| Crystal | Symmetry | System | Functional | Result |
|---|---|---|---|---|
| Pb₂Zr₃O₈ | C2/m | +1% biaxial strain in the (010) plane | HSE06 | cell length a 12.73 Å; b lattice parameter 6.427 Å; c 5.598 Å; ρ_calc 6.308 g/cc; mean nearest-neighbour distance 2.123 Å; minimum distance from O to its nearest neighbors 2.066 Å |
| BaCaAg₂As₂ | P3̄m1 | -1.5% uniaxial strain along [11-20] | PET-OMat-S (machine-learned potential) | strain energy per atom 1.534 meV per atom; longitudinal stress in uniaxial tension (+) or compression (−) -1.285 GPa |